DFT results

Task: estimate the DFT-r2SCAN result for Zr3Fe8In (P-4m2, tetragonal).
Answer: density 7.84 g/cm³, energy above the lowest-energy combination of other phases 12 meV atom⁻¹, cohesive energy (E_coh) 4.90 eV per atom and DOS at EF 0.52 per eV per atom

Task: estimate the r²SCAN+rVV10 result for FeNiP4 (P2/m, monoclinic).
Answer: density 5.01 g/cm³, cohesive energy (E_coh) 4.45 eV per atom and DOS at EF 0.139 per eV per atom

Task: estimate the DFT-r2SCAN result for Zr2BS (P63/mmc, hexagonal).
Answer: density 5.65 g/cm³, energy above the lowest-energy combination of other phases -50 meV atom⁻¹, cohesive energy (E_coh) 6.51 eV per atom and DOS at EF 0.40 per eV per atom

Task: estimate the r²SCAN+rVV10 result for MgIn2Se4 (R-3m, rhombohedral).
Answer: density 5.01 g/cm³, energy above the lowest-energy combination of other phases -12 meV atom⁻¹ and cohesive energy (E_coh) 3.47 eV per atom

Task: estimate the DFT-r2SCAN result for Al4B6O15 (R3, rhombohedral).
Answer: density 2.80 g/cm³, energy above the lowest-energy combination of other phases -7 meV atom⁻¹ and cohesive energy (E_coh) 6.65 eV per atom

Task: estimate the DFT-PBEsol result for Ca2La3Ge3 (P63/mcm, hexagonal).
Answer: density 5.27 g/cm³ and DOS at EF 0.42 per eV per atom

Q: What does DFT (LDA) give for Bi2Te (P-3m1, trigonal)?
A: The density is 9.14 g/cm³ and the DOS at EF is 0.05 per eV per atom.

Q: What does DFT-r2SCAN give for NaCaCu2As2 (P-3m1, trigonal)?
A: The density is 4.66 g/cm³, the energy above the lowest-energy combination of other phases is 8 meV atom⁻¹, the cohesive energy (E_coh) is 3.43 eV per atom and the DOS at EF is 0.20 per eV per atom.

Q: What does DFT-r2SCAN give for BaPo(BO3)2 (R-3, rhombohedral)?
A: The density is 5.38 g/cm³, the energy above the lowest-energy combination of other phases is 15 meV atom⁻¹ and the cohesive energy (E_coh) is 5.70 eV per atom.

Q: What does r²SCAN+rVV10 give for 2H-YCuO2?
A: The density is 5.05 g/cm³, the energy above the lowest-energy combination of other phases is 35 meV atom⁻¹ and the cohesive energy (E_coh) is 6.16 eV per atom.

Task: estimate the r²SCAN+rVV10 result for chalcopyrite AgAlTe2.
Answer: density 5.35 g/cm³, energy above the lowest-energy combination of other phases -32 meV atom⁻¹ and cohesive energy (E_coh) 3.38 eV per atom

Q: What does r²SCAN+rVV10 give for TaWO5(OH) (P1)?
A: The density is 7.39 g/cm³, the energy above the lowest-energy combination of other phases is 21 meV atom⁻¹ and the cohesive energy (E_coh) is 6.43 eV per atom.